DFT results

Crystal, Space group, Theory, Result
Bi2Ge3Se6, R3m, r2SCAN+rVV10, nearest neighbours (Ge–Se) 2.61 Å; nearest neighbours (Bi–Se) 2.84 Å
FeBiO, P2/c, r2SCAN+rVV10, nearest neighbours (Fe–O) 1.94 Å; nearest neighbours (Bi–Fe) 2.93 Å
GaCuGeTe4, I-4, r2SCAN+rVV10, nearest neighbours (Cu–Te) 2.58 Å; nearest neighbours (Ge–Te) 2.62 Å; nearest neighbours (Ga–Te) 2.64 Å
ZrMoN, P4/nmm, r²SCAN, nearest neighbours (Mo–N) 2.20 Å; nearest neighbours (Zr–N) 2.28 Å
Sb2Se2S, R-3m, r2SCAN+rVV10, nearest neighbours (Sb–Se) 2.78 Å; nearest neighbours (Sb–S) 2.90 Å
Ca5V3O14, P63/m, r²SCAN, nearest neighbours (O–O) 1.31 Å; nearest neighbours (V–O) 1.69 Å; nearest neighbours (Ca–O) 2.34 Å
PtS2, Fd-3m, r²SCAN, nearest neighbours (Pt–S) 2.39 Å
ScAgS2, P-3m1, r²SCAN, nearest neighbours (Sc–S) 2.59 Å; nearest neighbours (Ag–S) 2.78 Å
AgAuF6, R-3, r²SCAN, nearest neighbours (Au–F) 1.96 Å; nearest neighbours (Ag–F) 2.22 Å
CrZn2N3, Cmc21, r²SCAN, nearest neighbours (Cr–N) 1.74 Å; nearest neighbours (Zn–N) 2.00 Å
Sr4Ru3O10, Cmce, r²SCAN, nearest neighbours (Ru–O) 1.97 Å; nearest neighbours (Sr–O) 2.46 Å
MgBaTe2, Pnma, r2SCAN+rVV10, nearest neighbours (Mg–Te) 2.79 Å; nearest neighbours (Ba–Te) 3.45 Å
CrCoCu2O4, P-3m1, r2SCAN+U, nearest neighbours (Cu–O) 1.83 Å; nearest neighbours (Co–O) 1.93 Å; nearest neighbours (Cr–O) 1.97 Å
PbKPS4, Pnma, r2SCAN+rVV10, nearest neighbours (P–S) 2.03 Å; nearest neighbours (Pb–S) 2.92 Å; nearest neighbours (K–S) 3.30 Å
FeCuBaF7, Cc, r2SCAN+U, nearest neighbours (Cu–F) 1.84 Å; nearest neighbours (Fe–F) 1.88 Å; nearest neighbours (Ba–F) 2.68 Å
TiCu2Rb2S4, P42/mcm, r²SCAN, nearest neighbours (Ti–S) 2.27 Å; nearest neighbours (Cu–S) 2.35 Å; nearest neighbours (Rb–S) 3.47 Å
scheelite YLiF4, -, r²SCAN, nearest neighbours (Li–F) 1.89 Å; nearest neighbours (Y–F) 2.25 Å
alpha-Zn3P2, P42/nmc, r²SCAN, nearest neighbours (Zn–P) 2.32 Å
SrGdSi4N7, P63mc, r²SCAN, nearest neighbours (Si–N) 1.70 Å; nearest neighbours (Gd–N) 2.33 Å; nearest neighbours (Sr–N) 2.93 Å
β-ZrNBr, -, r2SCAN+rVV10, nearest neighbours (Zr–N) 2.15 Å; nearest neighbours (Zr–Br) 2.89 Å
MgRbCl3, P63/mmc, r2SCAN+rVV10, nearest neighbours (Mg–Cl) 2.46 Å; nearest neighbours (Rb–Cl) 3.52 Å
TiLi2F6, P42/mnm, r²SCAN, nearest neighbours (Ti–F) 1.87 Å; nearest neighbours (Li–F) 2.00 Å
CrLa6Ge2S14, P1, r²SCAN, nearest neighbours (Ge–S) 2.18 Å; nearest neighbours (Cr–S) 2.49 Å; nearest neighbours (La–S) 2.84 Å
NbLaNaKO5, P4/nmm, r²SCAN, nearest neighbours (Nb–O) 1.83 Å; nearest neighbours (Na–O) 2.25 Å; nearest neighbours (La–O) 2.52 Å; nearest neighbours (K–O) 2.91 Å